{"formula": "Fm-3m KCl(110) on I4122 CdAs2(110)", "xc": "r2SCAN+rVV10 with HSE06 band edges", "VBM of the film relative to the substrate [eV]": -3.16, "CBM of the film relative to the substrate [eV]": 2.52}
{"formula": "Fm-3m Cu(100) on Fm-3m BaTe(100)", "xc": "r2SCAN+rVV10 with HSE06 band edges", "remark": "this method failed a lab check: a barrier's change between two metals on one substrate", "Ec − EF at the interface [eV]": 0.316, "EF − Ev at the interface [eV]": 1.73}